Computed values

a •Si≡Si_2O centre near the interface of Si(001)/SiO2/La:HfO2 (0.4 Å into the Si from interface 4, the lower (001) face of Si against SiO2, total charge 0, reaction: Si• + H2 → Si-H + H) was studied in HSE06 + transition-state theory with a kT/h prefactor (remark: one path at one site in one model; the released atom ends up bonded, not free; this method missed its lab check), where its order of magnitude, log10(k/s⁻¹), of the forward rate with zero-point vibrational energy correction at 125 °C equals 1.0, its order of magnitude, log10(k/s⁻¹), of the forward rate with zero-point vibrational energy correction at 400 °C equals 6.1, its log10 of the backward rate constant in s⁻¹, including ZPE correction, at 125 °C equals -4.2 and its log10 of the backward rate constant in s⁻¹, including ZPE correction, at 400 °C equals 3.0. Within RPBE + transition-state theory with a kT/h prefactor, a near-interface Si dangling bond with two C and one N back-bonds at nitrided SiO2 on 4H-SiC(11-20) (0.6 Å into the 4H-SiC from interface 2, total charge 0, reaction: Si-H + HF → Si-F + H2) (remark: one path at one site in one model; not checked against measurements) is found to have an order of magnitude, log10(k/s⁻¹), of the forward rate with zero-point vibrational energy correction at 125 °C of 0.2, an order of magnitude, log10(k/s⁻¹), of the forward rate with zero-point vibrational energy correction at 400 °C of 5.6, a log10 of the backward rate constant in s⁻¹, including ZPE correction, at 125 °C of -10.1 and a log10 of the backward rate constant in s⁻¹, including ZPE correction, at 400 °C of -0.5. Within LC-ωPBE + transition-state theory with a kT/h prefactor, a Ge dangling bond (backed by two Si and one Ge) near the interface of SiO2 on relaxed Si0.75Ge0.25(001) (0.9 Å into the Si0.75Ge0.25 from interface 1, total charge 0, reaction: Ge• + H2 → Ge-H + H) (remark: one path at one site in one model; the released atom ends up bonded, not free; an end point may not be fully relaxed; the same calculation in HSE06 missed its lab check) is found to have an order of magnitude, log10(k/s⁻¹), of the forward rate with zero-point vibrational energy correction at 125 °C of -3.5, an order of magnitude, log10(k/s⁻¹), of the forward rate with zero-point vibrational energy correction at 400 °C of 3.5, a log10 of the backward rate constant in s⁻¹, including ZPE correction, at 125 °C of 7.2 and a log10 of the backward rate constant in s⁻¹, including ZPE correction, at 400 °C of 9.8. A Si dangling bond (backed by three Si, a model of the Pb1 centre) near the interface of SiO2/Si(001) (model 2) (1.1 Å into the Si from interface 2, total charge +1, reaction: Si-H + H in a bond of the channel → bare Si + H2) was studied in r²SCAN + transition-state theory with a kT/h prefactor (remark: one path at one site in one model; the same calculation in HSE06 missed its lab check), where its order of magnitude, log10(k/s⁻¹), of the forward rate with zero-point vibrational energy correction at 125 °C equals 2.8, its order of magnitude, log10(k/s⁻¹), of the forward rate with zero-point vibrational energy correction at 400 °C equals 7.1, its log10 of the backward rate constant in s⁻¹, including ZPE correction, at 125 °C equals 6.7 and its log10 of the backward rate constant in s⁻¹, including ZPE correction, at 400 °C equals 9.5. an unbroken, regular Si-O bond in the vicinity of the a-SiO2-on-a-InGaZnO4 interface (model no. 2) (2.1 Å into the amorphous SiO2 from interface 1, total charge 0, reaction: Si-O + NH3 → Si-NH2 + H-O) was studied in RPBE + transition-state theory with a kT/h prefactor (remark: one path at one site in one model; may include a change elsewhere in the stack; not checked against measurements), where its order of magnitude, log10(k/s⁻¹), of the forward rate with zero-point vibrational energy correction at 125 °C equals -9.0, its order of magnitude, log10(k/s⁻¹), of the forward rate with zero-point vibrational energy correction at 400 °C equals 0.2, its log10 of the backward rate constant in s⁻¹, including ZPE correction, at 125 °C equals -2.2 and its log10 of the backward rate constant in s⁻¹, including ZPE correction, at 400 °C equals 4.2. Within HISS + transition-state theory with a kT/h prefactor, an unsaturated Si bond (backing atoms Ge, Ge, Si) in the vicinity of the boundary between HfO2/SiO2 and Si0.75Ge0.25(001) constrained to the Si in-plane lattice parameter (0.6 Å into the Si0.75Ge0.25 from interface 4, the lower (001) face of Si0.75Ge0.25 against SiO2, total charge 0, reaction: Si-H → H in one of that atom's back bonds) (remark: one path at one site in one model; the same calculation in HSE06 missed its lab check) is found to have an order of magnitude, log10(k/s⁻¹), of the forward rate with zero-point vibrational energy correction at 125 °C of -8.3, an order of magnitude, log10(k/s⁻¹), of the forward rate with zero-point vibrational energy correction at 400 °C of 0.6, a log10 of the backward rate constant in s⁻¹, including ZPE correction, at 125 °C of 9.8 and a log10 of the backward rate constant in s⁻¹, including ZPE correction, at 400 °C of 11.3. Within LC-ωPBE + transition-state theory with a kT/h prefactor, a Ge dangling bond (backed by two Si and one Ge) near the interface of SiO2 on relaxed Si0.5Ge0.5(001) (0.9 Å into the Si0.5Ge0.5 from interface 1, total charge 0, reaction: Ge• + H2 → Ge-H + H) (remark: one path at one site in one model; the released atom ends up bonded, not free; the same calculation in HSE06 missed its lab check) is found to have an order of magnitude, log10(k/s⁻¹), of the forward rate with zero-point vibrational energy correction at 125 °C of -2.1, an order of magnitude, log10(k/s⁻¹), of the forward rate with zero-point vibrational energy correction at 400 °C of 4.3, a log10 of the backward rate constant in s⁻¹, including ZPE correction, at 125 °C of -0.5 and a log10 of the backward rate constant in s⁻¹, including ZPE correction, at 400 °C of 5.2.